At the transition-state theory on optB88-vdW//r2SCAN+rVV10 level, the reaction C10H23OSi* + H* → C10H24OSi at a full inhibitor layer of (dimethylamino)dimethyl(octyl)silane (bound by SiMe2(nOct)(NMe2) + H* → SiC10H23* + C2H7N; 2.7 per nm²) on amorphous Al$_2$O$_3$ surface with an OH density of 7.2 nm⁻² (cell footprint 1.11 nm²) (remark: r2SCAN+rVV10 missed its lab check on layers' densities and losses; crowded by its periodic images; one patch of a glass that a learned potential made; the loss may only thin the layer; the slab has a lower form) shows a log10(r$_{net}$ / s⁻¹) per site at 150 °C, competing reactions neglected of -5.2, a log10(r$_{net}$ / s⁻¹) per site at 250 °C, competing reactions neglected of -0.1, a log10(r$_{net}$ / s⁻¹) per site at 350 °C, competing reactions neglected of 3.3 and a log10(r$_{net}$ / s⁻¹) per site at 450 °C, competing reactions neglected of 5.7.

According to r2SCAN with HSE06 band edges, the Pd$_{\mathrm{Ge}}$ defect in tetragonal GeSi$_3$ in P$\bar{4}$m2 (alloy with an ordered atomic arrangement) (remark: such peaks were too low in GaN; this method missed its lab check on levels) has an E$_{em}$ (radiative e⁻ capture, initial charge +1) of 0.54 eV.

According to DFT-r2SCAN, an In atom (bonded to 5 O at 2.02 to 2.30 Å) in amorphous oxide of In and Ga in the atomic ratio 1:1 (pristine, quenched model 3) (remark: such values missed their lab check, which had only other elements; a learned potential made the glass; the sign means little, as η is near 1) has a ¹¹⁵In quadrupolar coupling constant C_Q of -188 MHz and a quadrupolar asymmetry parameter η$_Q$ of 0.90.

According to HSEsol, Mg$_{\mathrm{In}}$-F$_{\mathrm{O}}$ in c-diindium trioxide (ground-state structure at each charge state q) (remark: not checked against measurements) has a ΔV$_{rel}$ (q = +1, E$_F$ = E$_V$) of -1.8 Å³ and a relaxation volume in charge state +1 with the Fermi level at the conduction band minimum of 3.7 Å³.